First-principles data

Rb3AuSn4 (Pmmn); HSE06 hybrid DFT; calculated lowest direct bandgap 1.253 eV
BiY3O7 (P-1); r2SCAN meta-GGA; calculated widest band gap in the vicinity of the Fermi level 2.094 eV; calculated ε(lowest unoccupied) − ε(highest occupied) 2.094 eV
Pt3MnSb8 (R-3), (0001) surface plane, 11.1 Å thick; r2SCAN meta-GGA (remark: not the ground state); work function Φ 4.62 eV
AuScBaSe3 (P2_1/m), neutral barium-site vacancy, 24-atom supercell; PBE0; calculated widest band gap in the vicinity of the Fermi level 0.526 eV; calculated ε(lowest unoccupied) − ε(highest occupied) 0.526 eV
Ni5Mn2Si (Pbam), manganese-site molybdenum, 1 of 8 replaced; r2SCAN meta-GGA; a 4.989 Å; unit-cell edge length b 9.871 Å; c-axis length 3.711 Å; mean distance between the dopant and its 12 nearest neighbours 2.548 Å; per-atom volume change ΔV/V_0 1.103 %
L21 AlCo2Mn; r2SCAN meta-GGA (remark: doubtful: two programs disagree under PBEsol); electronic DOS in a window of about ±0.4 eV centered on the Fermi energy 0.740 states/eV per atom
Pt3TeS4Se, neutral sulfur-site vacancy (site 2 of 2) in a sheet, 36-atom supercell; HSE06 hybrid DFT (remark: doubtful); valence band maximum below the vacuum level 5.44 eV
Pt2Si3 (P63/mmc), W substituting for Si (4-fold site), 1 in 18; HSE06 hybrid DFT (remark: doubtful: it includes the strain energy of another functional's geometry); substitution energy 2.87 eV
A15 SnNb3 (Pm-3n), niobium-site strontium, 1 of 24 replaced; MS-B86bl (remark: doubtful: it includes the strain energy of another functional's geometry); substitution energy 3.37 eV
GaIn3Se3S, gallium-site cadmium (next to 1 In, 1 S and 2 Se) in a sheet, 1 of 4 replaced; HSE06 hybrid DFT; a 3.974 Å; unit-cell edge length b 13.73 Å; thickness between the outermost atoms 5.409 Å; mean distance between the dopant and its 4 nearest neighbours 2.689 Å; relative change in area per atom 2.028 %
WIrO5 (Pm); r2SCAN+SOC; electronic DOS in a window of about ±0.4 eV centered on the Fermi energy 0.256 states/eV per atom
Co3Si (P6_3/mmc), silicon-site arsenic, 1 of 6 replaced; r2SCAN-L; electronic DOS in a window of about ±0.4 eV centered on the Fermi energy 1.250 states/eV per atom